Simulation summary

bare RuAl(110) surface, surface Ru atom (bonded to 6 Al and 4 Ru, and to C and Ru of the adsorbate; 0.1 Å above the adsorbate-free surface's top heavy atom) beside reacted RuCp2 (split into C10H9Ru (on Al and Ru) and H (on Ru)), coverage 1.00 × 10¹⁴ cm⁻²
functional: PBEsol ΔSCF on r2SCAN+rVV10 geometries
remark: its lab check passed, but had no case like this; its calibration, in a metal, may not carry over; other products may be lower
Ru 3d5/2 binding energy (referenced to the Fermi level, calibrated to one measured line): 278.83 eV

Ru(0001), with a quarter layer of O in hcp hollows (2×2), surface Ru atom (bonded to 9 Ru, and to N of the adsorbate; 1.2 Å below the adsorbate-free surface's top heavy atom) beside intact adsorbed aniline, coverage 0.99 per nm²
functional: RPBE ΔSCF on r2SCAN+rVV10 geometries
remark: its lab check passed, but had no case like this
Ru 3d5/2 binding energy (referenced to the Fermi level, calibrated to one measured line): 279.71 eV
binding energy offset of the ruthenium 3d5/2 photoemission peak from the substrate's own peak: -0.29 eV